Calculated properties

Formula & Symmetry & Functional & Lowest singlet exciton binding energy from the Bethe–Salpeter equation [eV] & First bright exciton energy above S$_{1}$ [meV] & Splitting between the lowest singlet and the first non-dark singlet [meV] & Total oscillator strength of the lowest bright exciton [per nm³] & Oscillator strength of the first bright exciton along its strongest polarization direction [per nm³] & ΔE$_{ST}$ [meV] \\
\hline
AgRh(CO3)2 & P63/m & the Bethe-Salpeter equation (on r2SCAN's bands) & 1.374 & 945 & 945 & 0.46 & 0.7 & 485.4 \\